{"compound": "iron thallium oxide (FeTlO3)", "space_group": "R-3, no. 148", "system": "+0.75% shear strain between [1-100] and [11-20]", "method": "PBEsol", "magnetization M [μ_B/atom]": 0.00}
{"compound": "hafnium tantalum chromium carbide (HfTa2CrC4)", "space_group": "C2/m, no. 12", "method": "r2SCAN", "magnetization M [μ_B/atom]": 0.30}
{"compound": "PbMn2Cl6", "space_group": "P-31m", "system": "+1% uniaxial strain along [0001]", "method": "HSE06", "magnetization M [μ_B/atom]": 1.11}
{"compound": "potassium neptunium telluride (KNp2Te6)", "space_group": "Immm, no. 71", "system": "+3% biaxial strain in the (001) plane, other dimensions held", "method": "PBEsol", "remark": "doubtful: the k-mesh, or the interpolation on it, may be too coarse", "magnetization M [μ_B/atom]": 0.70}
{"compound": "TiBi2FeO6", "space_group": "R3", "method": "HSE06", "magnetization M [μ_B/atom]": 0.40}
{"compound": "Ru4IrCo", "space_group": "P3m1", "system": "-2.4% uniaxial strain along [11-20], other dimensions held", "method": "LDA", "magnetization M [μ_B/atom]": 0.17}
{"compound": "VLuPO", "space_group": "Pmma, no. 51", "system": "+1% biaxial strain in the (100) plane", "method": "HSEsol", "magnetization M [μ_B/atom]": 0.00}
{"compound": "cobalt boride (Co2B)", "space_group": "P63/mmc, no. 194", "system": "on the lattice of Pt2B", "method": "PBEsol", "magnetization M [μ_B/atom]": 0.79, "experiment": "unstrained Co2B (I4/mcm): saturation moment per atom 0.507 μB (printed per 3d atom)"}